Computed values

bcc columbium, V_Nb-mediated Si_Nb diffusion, path: the lowest for long-range travel by DFT-r2SCAN (remark: an unconfirmed saddle; the same calculation in PBEsol missed its lab check) => migration volume (positive if pressure raises the barrier) 2.6 Å^3, minimum ∂Em/∂ε_biax over orientations, (110) plane, tensile strain positive -26 meV/%, strain derivative of the migration barrier for biaxial strain in the (110) plane (tensile positive), maximum over orientations 0 meV/%, strain derivative of the migration barrier for uniaxial stress along [100] (tensile strain positive) -8 meV/%
AlCl3 adsorbed on bare TiC(100), coverage 0.82 per nm², intact by r2SCAN+rVV10 (remark: this method missed its lab check; counts from the monomer, though the vapour can be largely dimers) => Ead (negative values indicate attraction to the surface) -2.57 eV
monoclinic P21/c HfO2 co-doped with Al (6.25%) and P (6.25%) on the cation sublattice, zero stress, one Hf28Al2P2O64 special quasirandom structure (SQS) by r2SCAN+rVV10 => mean static dielectric constant at fixed strain 16.6, lowest eigenvalue of the clamped static dielectric tensor 14.1, intermediate principal clamped static permittivity ε^S 16.5, highest principal static relative permittivity at constant strain 19.1
Cr-doped monoclinic ZrO2 (P21/c) with Cr on 18.8% of cation sites and charge-compensating vacancies on 4.69% of O sites, zero stress, one Zr26Cr6O61 special quasirandom structure (SQS) by r2SCAN+rVV10 (remark: not checked against measurements) => Hill bulk modulus, BH 192 GPa, shear modulus (Voigt–Reuss–Hill average) 84 GPa
Ge(SiH3)2F-H + H2O2 reaction (aqueous Ge-H oxidation, cluster model of SiGe), 3 additional explicit water molecules, 1 M etchant, stepwise oxidation by LC-ωPBE-D3(BJ)/SMD//B3LYP-D4 (remark: this method missed its lab check; ωB97M-V's barriers for Ge and SiGe are far above those from measured etch rates) => Gibbs free energy of activation ΔG‡ at 25 °C for the greatest climb from the reactants or any previously reached minimum 162.2 kJ/mol, base-10 logarithm of the per-bond Eyring rate in s⁻¹ at 25 °C and an etchant concentration of 1 mol L⁻¹ -15.6
one chlorine atom incorporated on the silicon sublattice in the outermost plane of the silicon-terminated (10-12) face of NbSi2, Cl does not stay on-site when relaxed by rev-vdW-DF2 => vertical offset of Cl above the highest atoms of the clean substrate 0.92 Å, off-site relaxation distance of chlorine 1.72 Å, d_min(Cl–Nb) 2.51 Å, Bader charge on Cl -0.63 e, largest shift in a host atom's position 0.30 Å
the reaction Rh(hfac)* → Rh* + hfac* on Rh(111), hfac: hexafluoroacetylacetonate by optB88-vdW//rev-vdW-DF2 (remark: the same calculation in rev-vdW-DF2 missed its lab check) => barrier height from the adsorbed reactant to the transition state 0.41 eV
diamond-cubic germanium (Fd-3m), vacancy-vacancy pair (VGe–VGe), at the measured lattice, charge -1, spin 1/2, about Cs symmetry, nucleus: Ge with 4 Ge at 2.45 to 2.54 Å, 3.97 Å from the atom with the most spin, mean of 2 alike by r2SCAN on HSE06 geometries (remark: this charge is never the stable one; may be spin-contaminated; the isotropic part lacks core polarization) => a_iso(⁷³Ge) -12.0 MHz, uniaxial part (A∥ − A_iso)/2 of the Ge-73 hyperfine tensor -1.58 MHz